Calculated properties

DFT (LDA) gives MoWS<sub>2</sub>Se<sub>2</sub> (space group Pm) (+1.5% biaxial strain in the (001) plane) a directionally averaged hole effective mass (harmonic mean) of 0.722 m_0.
DFT-PBEsol predicts that CuK<sub>2</sub>Sb (space group Cmcm) (-2% biaxial strain in the (001) plane) has a directionally averaged hole effective mass (harmonic mean) of 1.258 m_0.
mBJ gives NaLi<sub>4</sub>F<sub>5</sub> (space group I4/mmm) (+2.25% shear strain between [001] and [100]) (remark: doubtful) a directionally averaged hole effective mass (harmonic mean) of 3.362 m_0.
DFT-PBEsol predicts that Al<sub>2</sub>LuScO<sub>6</sub> (space group P-3m1) has a directionally averaged hole effective mass (harmonic mean) of 1.082 m_0.
SCAN gives ReTlS<sub>4</sub> (space group I4<sub>1</sub>/amd) a directionally averaged hole effective mass (harmonic mean) of 0.696 m_0.
DFT-PBEsol gives BaPO<sub>3</sub> (space group P2<sub>1</sub>/c) a directionally averaged hole effective mass (harmonic mean) of 3.093 m_0.
PBE+D3(BJ) predicts that Sn3SSe5 (space group P3m1) has a directionally averaged hole effective mass (harmonic mean) of 0.576 m_0.
DFT (r2SCAN) predicts that MoWS<sub>4</sub> (space group Pm) (+2.25% biaxial strain in the (001) plane, other dimensions held) has a directionally averaged hole effective mass (harmonic mean) of 0.585 m_0.
DFT-PBE gives Pb<sub>5</sub>STe<sub>4</sub> (space group I4/mmm) (+3.38% shear strain between [001] and [100]) a directionally averaged hole effective mass (harmonic mean) of 0.130 m_0, a strain energy per atom of 1.626 meV/atom and a stress in shear of 0.457 GPa.
revPBE+D3(BJ) predicts that BiAgSeTe (space group R3m) (+2.4% biaxial strain in the (11-20) plane, other dimensions held) has a directionally averaged hole effective mass (harmonic mean) of 0.284 m_0, a strain energy per atom of 6.843 meV/atom and an average of the two in-plane principal stresses (tension taken as positive) of 1.417 GPa.
WC predicts that Hf<sub>3</sub>SnSe<sub>8</sub> (space group P-4) has a directionally averaged hole effective mass (harmonic mean) of 1.357 m_0.
DFT-PBEsol gives InAl<sub>3</sub>N<sub>4</sub> (space group I4/mmm) (-1.2% uniaxial strain along [001]) (remark: doubtful) a directionally averaged hole effective mass (harmonic mean) of 0.458 m_0.
DFT-PBEsol predicts that hafnium oxide (space group Pnma) (remark: doubtful) has a directionally averaged hole effective mass (harmonic mean) of 2.961 m_0.
DFT (LDA) predicts that AlGa<sub>2</sub>BN<sub>4</sub> (space group Cm) has a directionally averaged hole effective mass (harmonic mean) of 0.625 m_0.
rev-vdW-DF2 predicts that Hg<sub>2</sub>ClI (space group I4mm) has a directionally averaged hole effective mass (harmonic mean) of 0.730 m_0, a Voigt–Reuss–Hill shear modulus of 6.48 GPa, an E<sub>VRH</sub> of 17.50 GPa, an elastic tensor component C<sub>11</sub> of 17.43 GPa and an elastic tensor component C<sub>12</sub> of 15.56 GPa.
PBE+D3 gives SnGe<sub>2</sub>SiO<sub>8</sub> (space group Immm) (+3% uniaxial strain along [001]) a directionally averaged hole effective mass (harmonic mean) of 1.441 m_0.
DFT-PBEsol predicts that ZnSnSi<sub>2</sub>O<sub>6</sub> (space group C2/c) (+2.25% biaxial strain in the (100) plane) (remark: doubtful) has a directionally averaged hole effective mass (harmonic mean) of 6.569 m_0.
DFT-PBE predicts that LuCsSeTe (space group Pmm2) (remark: doubtful) has a directionally averaged hole effective mass (harmonic mean) of 0.941 m_0.
DFT-PBE gives TaPb<sub>2</sub>ScO<sub>6</sub> (space group Amm2) a directionally averaged hole effective mass (harmonic mean) of 0.627 m_0.
SCAN gives GaAlO<sub>3</sub> (space group R3c) a directionally averaged hole effective mass (harmonic mean) of 1.512 m_0.
DFT-PBEsol gives a free-standing 2D crystal of In<sub>2</sub>SbCl (remark: doubtful) a directionally averaged hole effective mass (harmonic mean) of 2.223 m_0.
GFN1-xTB (tight binding) predicts that bronze-phase titanium dioxide (+1.5% biaxial strain in the (100) plane) (remark: doubtful) has a directionally averaged hole effective mass (harmonic mean) of 4.833 m_0. In experiments on unstrained TiO2 (anatase, I41/amd), the hole mass is 0.8 m_e (298 K).
DFT (LDA) gives ScBiAl2O6 (space group I-42m) a directionally averaged hole effective mass (harmonic mean) of 0.914 m_0.
GLLB-SC predicts that orthorhombic zinc silicon nitride (remark: doubtful) has a directionally averaged hole effective mass (harmonic mean) of 1.410 m_0.
DFT-PBEsol predicts that Sr2TiHfO6 (space group I4/m) (remark: doubtful) has a directionally averaged hole effective mass (harmonic mean) of 1.827 m_0.
SCAN predicts that BaSrHf2O6 (space group P4/mmm) (+3.6% shear strain between [110] and [001]) (remark: doubtful) has a directionally averaged hole effective mass (harmonic mean) of 1.293 m_0.
mBJ predicts that MgCdZn2S4 (space group P3m1) (-1.5% biaxial strain in the (0001) plane) has a directionally averaged hole effective mass (harmonic mean) of 0.782 m_0.
DFT (r2SCAN) gives V<sub>4</sub>SrCs<sub>2</sub>O<sub>12</sub> (space group P4/mmm) a directionally averaged hole effective mass (harmonic mean) of 2.829 m_0.
optB88-vdW predicts that WMoTe4 (space group P-6m2) (-2.25% biaxial strain in the (0001) plane) has a directionally averaged hole effective mass (harmonic mean) of 0.624 m_0.
RPBE gives ZnMgO<sub>2</sub> (space group R-3m) a directionally averaged hole effective mass (harmonic mean) of 1.240 m_0.
GFN1-xTB (tight binding) gives SnSi4Ge5 (space group I-4) (+1.6% uniaxial strain along [001], other dimensions held) a directionally averaged hole effective mass (harmonic mean) of 0.159 m_0, a strain energy per atom of 2.116 meV/atom and a σ (uniaxial, tension positive) of 1.752 GPa.
DFT-PBEsol predicts that Cd5S2Se2Te (space group I-4m2) (-3% uniaxial strain along [001]) has a directionally averaged hole effective mass (harmonic mean) of 0.181 m_0, a strain energy per atom of 1.774 meV/atom and a σ (uniaxial, tension positive) of -0.649 GPa.